At the PBEsol level, a (110)-oriented AgInBi surface in F-43m, no. 216 (d_slab = 9.6 Å) shows a WF of 4.14 eV.
At the PBEsol level, a (100)-oriented ordered Hf0.5Ti0.5NbGe surface in I4mm, no. 107 (d_slab = 3.8 Å) shows a WF of 3.98 eV.
According to LDA, a (110)-oriented SrCaPdGa surface in Amm2, no. 38 (d_slab = 10.7 Å) has a WF of 3.25 eV.
At the PBEsol level, the (100) surface of Fe4CoPdNi2 in I4mm (7.2 Å film) shows a WF of 4.69 eV.
At the HSEsol level, a (010)-oriented Sc2HfPd3Ge3 surface in Amm2, no. 38 (d_slab = 17.4 Å) shows a WF of 3.60 eV.
At the r2SCAN level, a (10-10)-oriented TiNb2C surface in P6_3/mmc, no. 194 (d_slab = 13.3 Å) shows a WF of 3.46 eV.
In experiments on Nb (bcc, Im-3m), the work function is 4.02 eV (single crystal, (001) face). According to HSE06, a (001)-oriented Nb surface in Cccm, no. 66 (d_slab = 7.2 Å) has a WF of 4.81 eV.
According to r2SCAN+SOC, a (100)-oriented YRh2GaSi surface in P4/nmm, no. 129 (d_slab = 4.1 Å) has a WF of 4.15 eV.
According to r2SCAN, a (101)-oriented WRh surface in P4/mmm, no. 123 (d_slab = 6.7 Å) has a WF of 5.15 eV.
According to AM05, the (010) surface of Au4CuGa in Cmmm (10.9 Å film) has a WF of 4.54 eV.
At the WC level, Hg replacing Ag (Hg(Ag)) in a sheet of AgAuCl4 (substitution level 1/6) shows a WF of 5.96 eV.
According to PBEsol+D3(BJ), a (100)-oriented BaAg2GaGe surface in P4/nmm, no. 129 (d_slab = 9.1 Å) has a WF of 3.58 eV.
According to LDA, a (11-20)-oriented Mg2Ni3In surface in P6_3/mmc, no. 194 (d_slab = 7.6 Å) has a WF of 4.03 eV.
At the PBEsol level, a (001)-oriented Ti3Nb2 surface in I4/mmm, no. 139 (d_slab = 21.8 Å) shows a WF of 3.44 eV.
At the PBEsol level, a (100)-oriented Sc4ZrN4 surface in I4/m, no. 87 (d_slab = 10.7 Å) shows a WF of 2.60 eV.
At the PBEsol level, the (100) surface of LaRhPtAl2 in P4/nmm (4.3 Å film) shows a WF of 2.82 eV.
At the r2SCAN level, the (110) surface of Ti3Cu2 in I4/mmm (8.7 Å film) shows a WF of 4.26 eV.
According to PBEsol, As replacing Se (As(Se)) (next to 1 Hf and 2 Ti) in a sheet of Hf2Ti2VSe10 (with 10% arsenic) (remark: doubtful) has a WF of 5.31 eV.
According to PBEsol, a thin film exposing the (010) face of CaIr2B2 (about 9 Å thick, with gadolinium in place of the outermost calcium) has a WF of 4.65 eV.
According to PBEsol, the (001) surface of RuIr in Pmma (18.8 Å film) has a WF of 5.43 eV.
According to PBEsol, a (001)-oriented ThPt2 surface in I4/mmm, no. 139 (d_slab = 7.2 Å) has a WF of 3.57 eV.
At the PBEsol level, a (100)-oriented Pd2PtGe2 surface in Cmc2_1, no. 36 (d_slab = 3.8 Å) shows a WF of 4.81 eV.
According to HISS, the (11-20) surface of HgAsP in R3m (20.3 Å film) (remark: doubtful: the cells may differ in a second way, such as a distortion that only some of them made, so their differences needn't come from the stated change) has a WF of 5.09 eV.
At the optB88-vdW level, the (100) surface of NbZnGa in P4/nmm (3.7 Å film) (remark: doubtful) shows a WF of 3.99 eV.